* chalcopyrite magnesium silicon phosphide, under uniaxial strain of -1% in the [110] direction: r2SCAN mean transverse strain 0.365 %
* trigonal HfSiC₂ [No. 156], under uniaxial strain of -0.5% in the [0001] direction: r2SCAN mean transverse strain 0.164 %
* rhombohedral BeZnSe₂ (beryllium zinc selenide) [No. 160], under uniaxial strain of +2% in the [0001] direction: r2SCAN mean transverse strain -0.428 %
* trigonal ordered Hf₀.₅Zr₀.₅Se₁.₅Te₀.₅ [No. 156], under uniaxial strain of -1.5% in the [11̄00] direction: r2SCAN+D3(BJ) mean transverse strain 0.300 %
* rhombohedral ordered Ga₀.₇₅Al₀.₂₅P₀.₅Sb₀.₅ [No. 160], under uniaxial strain of -2.4% in the [112̄0] direction: r2SCAN mean transverse strain 0.582 %
* rhombohedral ordered In₀.₂Ga₀.₈P [No. 160], under uniaxial strain of -2% in the [0001] direction: r2SCAN mean transverse strain 0.407 %
* trigonal barium disilicide [No. 164], under uniaxial strain of -1.2% in the [0001] direction: r2SCAN mean transverse strain 0.195 %
* NiAs-type niobium monosulfide, under uniaxial strain of +1% in the [11̄00] direction: r2SCAN mean transverse strain -0.321 %
* stannite-type copper cadmium tin selenide, under uniaxial strain of +4.5% in the [001] direction: r2SCAN mean transverse strain -1.693 %
* tetragonal ordered HgS₀.₂₅Se₀.₂₅Te₀.₅ [No. 121], under uniaxial strain of +1.2% in the [110] direction: r2SCAN mean transverse strain -0.436 %
* Cs2AgAuTe2 [P-6m2], +1% uniaxial strain along [0001]: r2SCAN mean transverse strain -0.111 %
* ScInN2 [P3m1], -3% uniaxial strain along [1-100]: r2SCAN mean transverse strain 1.136 %
* rhombohedral GdGa₃O₆ (gadolinium gallium oxide) [No. 146], under uniaxial strain of +1.2% in the [0001] direction: PBEsol mean transverse strain -0.255 %
* trigonal Sc₂O₂S (scandium oxysulfide) [No. 164], under uniaxial strain of -3% in the [0001] direction: r2SCAN mean transverse strain 0.880 %
* rhombohedral K₂BaSnI₆ (potassium barium tin iodide) [No. 146], under uniaxial strain of +1.6% in the [112̄0] direction: HSE06 mean transverse strain -0.661 %
* rhombohedral ordered In₀.₆Ga₀.₄As₀.₂Sb₀.₈ [No. 160], under uniaxial strain of -0.75% in the [0001] direction: r2SCAN mean transverse strain 0.165 %